Calculated properties

1. CdNa2O2 (I4/mmm): DFT-PBEsol (remark: doubtful) reciprocal of the direction-averaged inverse hole effective mass 1.742 m_0
2. ordered WSe0.75S0.25Te (Cm): SOGGA reciprocal of the direction-averaged inverse hole effective mass 1.234 m_0
3. ordered BeSi0.5Ge0.5P1.5Sb0.5 (P1): SCAN+rVV10 reciprocal of the direction-averaged inverse hole effective mass 0.232 m_0, formation energy referenced to the C2 phases of Be2Ge2P3Sb and Be2Si2P3Sb 0.398 meV atom⁻¹
4. RbSbTe2 (R3m): DFT (r2SCAN) reciprocal of the direction-averaged inverse hole effective mass 1.019 m_0
5. Ga2BP3 (I-4m2): mBJ reciprocal of the direction-averaged inverse hole effective mass 0.307 m_0
6. RbSnAs (P3m1): WC reciprocal of the direction-averaged inverse hole effective mass 0.283 m_0
7. ordered Ga0.8Al0.2As (Imm2): DFT (r2SCAN) reciprocal of the direction-averaged inverse hole effective mass 0.151 m_0
8. Ca2SCl2 (P-3m1): r2SCAN+D3(BJ) (remark: doubtful) reciprocal of the direction-averaged inverse hole effective mass 1.026 m_0